First-principles data

- 36H-SiC, (0001) biaxial strain, ε = -0.75%: r2SCAN+D3(BJ) CBM effective mass 0.50 m_e [measured: unstrained SiC (alpha, wurtzite, P63mc): electron mass = 0.6 m_e (300 K)]
- tetragonal InAgSe2 (space group P4_2/m): vdW-DF2 CBM effective mass 0.39 m_e